{"formula": "titanium bismuth nitride (Ti₆Bi₂N)", "case": "(0001) thin film, thickness: approx. 14 Å, indexing: ordered cell, substitution: Sc for outermost Bi", "xc": "BEEF-vdW", "computed VBM–CBM gap [eV]": 0.00}
{"formula": "rhombohedral scandium carbide (Sc₅C)", "sg": "R3̄m", "xc": "r2SCAN", "density of states within about 0.4 eV of the Fermi energy [states/eV per atom]": 1.224}
{"formula": "tetragonal intermetallic W₃RuIr₂", "sg": "P4/mmm", "case": "(101) face, 5.4 Å thick", "xc": "vdW-DF-C09", "density of states within about 0.2 eV of the Fermi energy [states/eV per atom]": 0.812}
{"formula": "intermetallic Pt₅In", "case": "(010) thin film, ~12 Å thick, outermost Pt replaced by Ni", "xc": "BLYP", "density of states within about 0.2 eV of the Fermi energy [states/eV per atom]": 1.171, "near-EF spin polarization [%]": -45.31, "largest atomic spin magnetic moment [μB]": 0.553}
{"formula": "tetragonal intermetallic SrPdAl₃", "sg": "I4mm", "case": "(100) face, 13.0 Å thick", "xc": "r2SCAN+rVV10", "work function φ [eV]": 3.88}
{"formula": "tetragonal beryllium zinc tin arsenide (BeZnSn₂As₄)", "sg": "I4̄2m", "case": "(100) face, 14.4 Å thick", "xc": "PBEsol", "work function φ [eV]": 4.40}
{"formula": "Pd₂AsTe", "case": "(112̄0) thin film, ~8 Å thick, outermost Te replaced by Se", "xc": "optB88-vdW", "computed VBM–CBM gap [eV]": 0.00}
{"formula": "HfMoSn2Se8", "sg": "C2/m", "xc": "HSE06", "remark": "not the ground state", "density of states within about 0.4 eV of the Fermi energy [states/eV per atom]": 0.185, "near-EF spin polarization [%]": 27.11, "largest atomic spin magnetic moment [μB]": 1.610}
{"formula": "Ca2AlO4", "sg": "I4/mmm", "case": "neutral O vacancy (next to 2 Al), 35-atom cell, from the pure elements", "xc": "HSE06", "remark": "doubtful: it includes the strain energy of another functional's geometry", "E_form [eV]": -2.13}
{"formula": "monoclinic Ag₂SbF₈", "sg": "C2/m", "xc": "r2SCAN+D3(BJ)", "computed VBM–CBM gap [eV]": 0.00}
{"formula": "tetragonal intermetallic HfAg₃", "sg": "P4/nmm", "case": "(100) face, 9.6 Å thick", "xc": "HSE06", "remark": "doubtful: it includes the strain energy of another functional's geometry", "surface energy per unit area [J m-2]": 1.31}
{"formula": "monoclinic barium chromium nitride (Ba₅CrN₅)", "sg": "C2/m", "case": "La incorporated on the Ba sublattice (site 2 of 4), 1 in every 20 substituted", "xc": "HSE06", "computed largest spacing between adjacent energy levels near the Fermi level [eV]": 0.622, "computed E_gap (HOMO-LUMO) [eV]": 0.000, "total magnetic moment per cell [μB]": 1, "largest atomic spin magnetic moment [μB]": 0.056}